First-principles data

Calculations on Re<sub>In</sub> in ordered In<sub>0.75</sub>Al<sub>0.25</sub>As [P-43m, no. 215] (ordered alloy) with r2SCAN+rVV10 with HSE06 band edges yield a zero phonon line (hole capture at charge 0) of 0.58 eV, a relaxation energy (hole capture at charge 0) of 0.07 eV and an emission width at 300 K (hole capture at charge 0) of 0.14 eV. Calculations on CHCCHCHCO_ads on platinum (111) with RPBE//rev-vdW-DF2 (remark: the same calculation in rev-vdW-DF2 missed its lab check) yield a formation energy (against CH4(g), H2O(g) and H2(g)) of 7.56 eV. Calculations on gaseous Pt(CO)2(py) (name: dicarbonyl(pyridine)platinum) with ωB97M-V//ωB97X-D3(BJ) (remark: not checked against measurements) yield a vertical ionization energy of 7.85 eV, an adiabatic ionization energy of 6.89 eV, a vertical electron affinity of 0.15 eV, an adiabatic electron affinity (the anion is in loosely held pieces) of 0.63 eV and an anion vertical detachment energy (the anion is in loosely held pieces) of 1.32 eV. Calculations on the V<sub>La</sub>–N<sub>O</sub> pair in A-type La<sub>2</sub>O<sub>3</sub> (q = +1, 4-coordinate O site, point group C1) with HSE06 at r2SCAN's lattice yield a mean distance from N to 2 O neighbours (for the defect's N) of 1.356 Å. With LAK on r2SCAN geometries, we obtain for a Ga atom (bonded to 4 O; 3.30 Å from the defect) at an O vacancy holding one H (charge -1; as H on metal; the missing O was bonded to 3 Ga; nearest metals Ga at 1.5 Å, Ga at 2.1 Å, Ga at 2.4 Å, Ga at 3.7 Å and Ga at 3.8 Å) in a-InGaZnO (In:Ga:Zn = 1:4:1) (remark: such values missed their lab check; a learned potential made the glass; metals trap two of the electrons, and in HSE06 such forms are almost never as stable as charge +1) a quadrupole coupling C_Q of ⁷¹Ga of 27.0 MHz. Calculations on the reaction Rh(C2H4)(Cp)* → Rh(C2H4)* + (Cp)* on Rh(100) with r2SCAN+rVV10//rev-vdW-DF2 (remark: this method puts whole depositions too far uphill; a bond is so stretched that an adsorbate may be little more than its pieces; a pose with a barely broken bond is lower) yield a reaction energy (each species adsorbed separately) of -0.20 eV. Calculations on Na<sub>Ga</sub> in ordered Ga<sub>0.75</sub>Al<sub>0.25</sub>P [P-43m, no. 215] (ordered alloy) with HSE06 yield a highest stable charge of 0.00 e and a lowest stable charge of -2 e. Calculations on [Fe(C<sub>10</sub>H<sub>13</sub>N<sub>2</sub>O<sub>8</sub>)(H<sub>2</sub>O)] dissolved in water (distorted octahedral, sextet, ligand bound by 2 amine N and 3 carboxyl O, protonated at carboxyl O; ligand, in any protonation state: ethylenediaminetetraacetate) with ωB97M-V/SMD//B3LYP-D4 with no outer waters yield a HOMO energy of -9.802 eV, a LUMO energy (may be a diffuse state) of -1.148 eV, a continuum solvation energy of -223.1 kJ/mol and a dipole moment of 16.43 D. Calculations on a hydroxyl's O at interstitial H (charge +1) in a-InGaZnO (In:Ga:Zn = 1:3:2) with r2SCAN with half a core hole (remark: such values missed their lab check; a learned potential made the glass; some sites include a lasting rearrangement of the glass) yield a shift of the centroid of the O K-edge absorption (relative to the same atom without the defect, mean over the 3 sites where it's bonded to 1 In and 1 Zn) of 1.13 eV and a shift of the centroid of the O K-edge absorption (relative to the same atom without the defect, mean over the 5 sites where it's bonded to 1 In and 2 Zn) of 1.34 eV. With LDA + Kubo-Greenwood on PBEsol geometries, we obtain for amorphous Co35Ti65 (melt-quenched, begun with parallel moments, atoms at rest) (remark: the same calculation in PBEsol missed its lab check on glasses; a learned potential made the glass) a residual resistivity of one spin channel alone (spin parallel to the starting moments) of 310 μΩ cm and a residual resistivity of one spin channel alone (spin antiparallel to the starting moments) of 310 μΩ cm. Calculations on an isolated pair of neutral Ta and Hg atoms (lowest electronic state found, classical scattering by the repulsive part of the potential, by centre-of-mass energy) with scalar-relativistic PBE0 (remark: not checked against measurements) yield a momentum-transfer cross section (at 100 eV) of 5.66 Å², a momentum-transfer cross section (at 300 eV) of 3.73 Å², a momentum-transfer cross section (at 1000 eV) of 2.23 Å² and a momentum-transfer cross section (at 3000 eV) of 1.31 Å². With HSE06 on r2SCAN geometries, we obtain for an O atom (bonded to 2 In and 2 Ga at 1.88 to 2.31 Å) in amorphous In-Ga oxide (In:Ga = 1:5) (defect-free, quenched sample 7) (remark: such values missed their lab check; a learned potential made the glass) a quadrupole coupling C_Q of ¹⁷O of -2.14 MHz. Calculations on a C atom (bonded to 2 H and 2 C; C-C 1.51 to 1.52 Å) of intact adsorbed BuNH2 on bare W(110) (coverage 0.88 per nm²) with PBEsol ΔSCF on r2SCAN+rVV10 geometries (remark: not checked against measurements) yield a core-level C 1s binding-energy shift (relative to C bonded to 2 H and 2 C in gaseous BuNH2, 1.52 and 1.53 Å from its heavy neighbours, after adding the adsorbate-free surface's work function) of -0.67 eV. Calculations on the band of the Si-O stretch of OH bonded to Hf and Si (one mode per cell) at the reacting site before the step O-Hf(OMe)3* + H2O → O-Hf(OH)(OMe)2* + MeOH (earlier: Hf(OMe)4 monomer binds at O-H and loses OMe as MeOH) on α-cristobalite SiO2(101) with 4.9 single silanols per nm² (1.6 nm² cell) with rev-vdW-DF2 (remark: such values missed their lab check in r2SCAN+rVV10) yield a harmonic wavenumber of 821 cm-1. Calculations on the gas-phase dissociative ionization e⁻ + CrO2(OH)(OiPr) → CrO2(OH)⁺ + OiPr + 2 e⁻ with r2SCAN-D4//ωB97X-D3(BJ) (remark: not checked against measurements) yield a thermochemical threshold energy at 0 K of 13.46 eV. With r²SCAN, we obtain for an O atom (bonded to 1 In and 2 Zn; 2.73 Å from the defect) at an O vacancy holding two H (charge 0; as two H on metals; the missing O was bonded to 2 In and 2 Zn; nearest metals Zn at 1.9 Å, In at 2.4 Å, Zn at 2.6 Å, In at 2.8 Å and Zn at 3.0 Å) in amorphous In-Zn-O with In:Zn = 1:2 (remark: such values missed their lab check; a learned potential made the glass) a quadrupole coupling C_Q of ¹⁷O of 3.60 MHz and a field-gradient asymmetry η of 0.28. Calculations on an ordered monolayer of the sulfonic acid C4H10O3S (R-SO3H → RSO3* + ½ H2, R = butyl) on adsorbate-free Ni(111) surface (3.85 molecules per square nanometre, with 1 in the computational cell) with rev-vdW-DF2 yield a number of gauche bonds in the tails of 0 per cell, a mean number of bonds to the surface of 2 per molecule and a mean bond length from the molecule's O to the surface's Ni of 1.96 Å. With r2SCAN+rVV10, we obtain for Nd-doped polar orthorhombic HfO<sub>2</sub> (Pca2₁) with Nd on 6.25% of cation sites and charge-compensating vacancies on 1.56% of O sites (film orientation (111), -2% biaxial strain, single quasi-random Hf<sub>30</sub>Nd<sub>2</sub>O<sub>63</sub> supercell, lowest unconstrained path located for switching 32 formula units) (remark: 4f levels left out) a volume per cation site (at the transition state) of 33.38 Å³ and a calculated band gap (at the transition state) of 3.9 eV. With r2SCAN+rVV10, we obtain for the band of the antisymmetric N-C stretch of CH3 bonded to N (mixed with the rock of CH3 bonded to N; the 2nd highest in wavenumber of 3 such; one mode per cell) at the reacting site after the step Ti(NMe2)4 → Ti(NMe2)3* + NMe2* on bare ruthenium (0001) substrate (lateral cell size 1.0 nm²) (remark: not checked against measurements; the product may have lower forms) an infrared intensity (per cell, field normal to the surface) of 0.4 km/mol. Calculations on Pca2₁ HfO<sub>2</sub>:C (1.56% anion-site substitution, 1.56% of O sites vacant for charge compensation) (Hf<sub>32</sub>CO<sub>62</sub> supercell, cell shape and volume relaxed to zero stress) with r2SCAN+rVV10 yield a mean Bader charge of Hf of 2.71 e, a mean Bader charge of O of -1.37 e and a mean Bader charge of C of -2.04 e. With r2SCAN+rVV10, we obtain for a single Al atom adsorbed on free-standing puckered SnS monolayer (remark: not checked against measurements) a formation energy when neutral (from fcc Al) of 1.92 eV. With HISS, we obtain for a Si vacancy with added 2 H near the interface of HfO2/SiO2 on Si(001) (3.0 Å beneath the top (001) surface of Si in contact with SiO<sub>2</sub>, interface 1) (remark: one site in one model; shallow levels aren't counted) a stable charge with the Fermi level at the VBM of Si of 1 e and a stable charge with the Fermi level at the CBM of Si of -1 e. With HSE06 on r2SCAN geometries, we obtain for an O atom (bonded to 2 In and 1 Ga; 3.28 Å from the defect) at interstitial H (charge -1; as a hydroxyl; nearest metals Ga at 2.5 Å, In at 2.7 Å, In at 2.9 Å, In at 2.9 Å and In at 3.0 Å) in a-InGaZnO (In:Ga:Zn = 3:2:1) (remark: such values missed their lab check; a learned potential made the glass; it may ionize in a larger cell; metals trap two of the electrons, and in HSE06 such forms are almost never as stable as charge +1; includes a lasting rearrangement of the glass) a quadrupole coupling C_Q of ¹⁷O of 4.56 MHz. Calculations on the reaction Cu(P(CH3)3)(Cp)* → Cu(cyclo[CCHCHCHCH])(P(CH3)3)* + H* on Al-terminated θ-CuAl2(001) precovered with 2.7 CH3CH(CH2)CH3 per nm² (simulation cell of 1.83 nm² in the surface plane) with RPBE//rev-vdW-DF2 (remark: the surface itself rearranges; a bond is so stretched that an adsorbate may be little more than its pieces; the layer rearranges into a higher form than its reference, and a lower one may exist; the barrier may be far too high, as the path may not begin at the reactant's lowest pose; the search may have missed a lower arrangement of the layer; the reactant is unbound in this method, so this means little) yield an activation barrier from the adsorbed reactant of 0.44 eV.